Simulation summary

1. monoclinic HfO2(-111) hydroxylated to 2.3 bridged and 2.3 terminal OH groups/nm², surface Hf atom (bonded to 6 O, and to N of the adsorbate; 1.7 Å below the adsorbate-free surface's top heavy atom; one of 2 alike) beside the adsorbed product of the step O-Hf(NMe2)3* → O-Hf(NMe2)(NMeCH2)* + HNMe2 (earlier: Hf(NMe2)4 binds at O-H and loses NMe2 as HNMe2), adsorption density 0.76 nm⁻²: PBEsol ΔSCF on r2SCAN+rVV10 geometries (remark: its lab check passed, but had no case like this; the product may have lower forms; less sure for a transition metal in a compound) core-level Hf 4f7/2 binding-energy shift (relative to the substrate's own line) -0.17 eV